The initial uptake of tricarbonyl(trimethylenemethane)ruthenium after the inhibitor bis(dimethylamino)dimethylsilane (100 Pa; a layer with a one-molecule gap in each cell wherever it stays, which leaves SiOCH with none) on TiN(111), with a full layer of O in the places of the next N, and H on one O in three versus methylated amorphous SiO2 (a model of SiOCH), with 2.8 Si-CH3 and 1.4 OH per nm² (precursor at 10 Pa) was studied in transition-state theory on r2SCAN+rVV10 (no better than guessing on published processes) (remark: this method missed its lab check on sticking probabilities; first steps on ideal surfaces, not a film's selectivity; one patch of a glass that a learned potential made; the slab may have a lower form; this approach missed its lab check on selectivity; uptake on SiOCH may be too low; uptake on oxidised TiN is rough), where its log₁₀ of the uptake selectivity ratio, oxidized TiN over SiOCH, at 150 °C equals -4.2.